Simulation summary

[DD-PBE0 on HSE06 geometries] AlN, Ge(Al)-C(N) complex, charge -1, spin 1/2, about Cs symmetry, nucleus: Al with 4 N at 1.86 to 1.92 Å, 3.15 Å from the atom with the most spin (remark: this charge is never the stable one; the isotropic part lacks core polarization): ²⁷Al isotropic hyperfine coupling constant = 14.8 MHz, ²⁷Al dipolar hyperfine coupling b (A∥ = a_iso + 2b) = 1.71 MHz
[DD-PBE0 on HSE06 geometries] α-Al2O3 (space group R-3c), Ni on Al's site, charge 0, spin 1/2, about C1 symmetry, nucleus: Al with 6 O at 1.84 to 1.98 Å, 3.49 Å from the atom with the most spin (remark: the isotropic part lacks core polarization): ²⁷Al isotropic hyperfine coupling constant = 2.96 MHz, ²⁷Al dipolar hyperfine coupling b (A∥ = a_iso + 2b) = 0.75 MHz